1. Ag₁₆ScIn₇Al₈Se₃₂ (I4̄, No. 82): HSEsol ΔHf -0.68 eV/atom
2. SrCaCrNbO6 (Pc): r2SCAN meta-GGA maximum local magnetic moment 2.34 μB, net magnetization 0.00 T, energetic preference for ferromagnetism over the lowest-lying alternative ordering -25 meV per magnetic atom